First-principles data

Task: estimate the r2SCAN+D3 result for Lu(NH3)I3 (Pm).
Answer: density 4.57 g/cm³ and energy above competing phases 6 meV/atom

Task: estimate the DFT-r2SCAN result for RbKLa2Ti4O12 (Amm2).
Answer: density 5.39 g/cm³, energy above competing phases 6 meV/atom and cohesive energy 6.44 eV/atom

Task: estimate the DFT-r2SCAN result for RbSbCl6 (C2/c).
Answer: density 3.00 g/cm³, energy above competing phases -83 meV/atom and cohesive energy 2.67 eV/atom

Q: What does r2SCAN+D4 give for Ho(IO3)3 (R-3)?
A: The density is 5.60 g/cm³ and the energy above competing phases is 23 meV/atom.
Experimentally, Ho(IO3)3 (phase not stated) has a density of 5.92 g/cm³ (calculated X-ray density).

Q: What does r2SCAN+rVV10 give for AuRbC4 (Pmma)?
A: The density is 5.18 g/cm³, the energy above competing phases is 31 meV/atom, the cohesive energy is 5.99 eV/atom and the states at Fermi level is 0.12 per eV per atom.

Task: estimate the DFT-r2SCAN result for OsZrP (P-62m).
Answer: density 11.27 g/cm³, energy above competing phases 26 meV/atom, cohesive energy 6.74 eV/atom and states at Fermi level 0.67 per eV per atom

Q: What does DFT-r2SCAN give for SnRhCe (P-62m)?
A: The density is 9.13 g/cm³, the energy above competing phases is -78 meV/atom, the cohesive energy is 5.15 eV/atom and the states at Fermi level is 1.43 per eV per atom.

Task: estimate the DFT-r2SCAN result for NiWP2 (P6_3/mmc).
Answer: density 9.38 g/cm³, energy above competing phases -51 meV/atom and states at Fermi level 0.25 per eV per atom

Q: What does DFT-r2SCAN give for WLiRbO4 (P6_3)?
A: The density is 4.45 g/cm³, the energy above competing phases is 7 meV/atom and the cohesive energy is 5.49 eV/atom.

Q: What does DFT-r2SCAN give for Sc4GeAs3 (Pm-3m)?
A: The density is 4.80 g/cm³, the energy above competing phases is 72 meV/atom, the cohesive energy is 4.92 eV/atom and the states at Fermi level is 0.26 per eV per atom.

Task: estimate the DFT-PBEsol result for L12 AlZr3.
Answer: density 6.16 g/cm³ and states at Fermi level 0.67 per eV per atom
Experimentally, it has a density of 5.971 g/cm³ (X-ray density).

Task: estimate the r2SCAN+rVV10 result for NaSH (Cmc2_1).
Answer: density 1.84 g/cm³ and cohesive energy 2.97 eV/atom
Experiment gives NaSH (rhombohedral, R-3m) a density of 1.79 g/cm³.

Q: What does rev-vdW-DF2 give for Ga2PtCl6 (Fm-3m)?
A: The density is 4.15 g/cm³ and the energy above competing phases is 319 meV/atom.

Task: estimate the rev-vdW-DF2 result for 2H-WSe2 (P63/mmc).
Answer: density 9.18 g/cm³ and energy above competing phases -551 meV/atom
When WSe2 (P63/mmc) is measured, the density is 9.2 g/cm³.

Q: What does r2SCAN+rVV10 give for PbBrF (R-3m)?
A: The density is 6.56 g/cm³ and the cohesive energy is 3.59 eV/atom.

Q: What does r2SCAN+rVV10 give for MoSc2O6 (C2)?
A: The density is 4.11 g/cm³ and the cohesive energy is 6.52 eV/atom.

Task: estimate the DFT-r2SCAN result for NaSrIrH6 (F-43m).
Answer: density 4.96 g/cm³ and cohesive energy 3.32 eV/atom

Q: What does DFT-r2SCAN give for Li6ScAl2 (P-3m1)?
A: The density is 1.51 g/cm³, the energy above competing phases is 62 meV/atom, the cohesive energy is 2.41 eV/atom and the states at Fermi level is 0.26 per eV per atom.

Q: What does DFT-r2SCAN give for Mo3O6(BO3)2 (Cm)?
A: The density is 3.50 g/cm³, the energy above competing phases is 60 meV/atom and the cohesive energy is 5.88 eV/atom.

Q: What does DFT-r2SCAN give for BiCuBaAs (I4/mmm)?
A: The density is 7.24 g/cm³, the energy above competing phases is 37 meV/atom, the cohesive energy is 3.42 eV/atom and the states at Fermi level is 0.44 per eV per atom.

Q: What does r2SCAN+rVV10 give for Cs3H3S (Pmm2)?
A: The density is 3.63 g/cm³, the energy above competing phases is 80 meV/atom and the cohesive energy is 2.33 eV/atom.

Task: estimate the r2SCAN+rVV10 result for In2BaSb2 (P-6m2).
Answer: density 5.74 g/cm³, cohesive energy 3.26 eV/atom and states at Fermi level 0.006 per eV per atom

Task: estimate the DFT-r2SCAN result for CuZnSeBr (P3m1).
Answer: density 5.24 g/cm³, energy above competing phases 85 meV/atom and cohesive energy 2.89 eV/atom

Task: estimate the DFT-r2SCAN result for Ta15HfO35 (Pm).
Answer: density 8.14 g/cm³, energy above competing phases 53 meV/atom, cohesive energy 7.39 eV/atom and states at Fermi level 0.09 per eV per atom